DFT results

[r2SCAN0] α-BeCl2 in Ibam: heat of formation = -1.7 eV per atom; vs experiment: formation enthalpy -490.8 kJ/mol, or -1.696 eV/atom (orthorhombic, 298 K)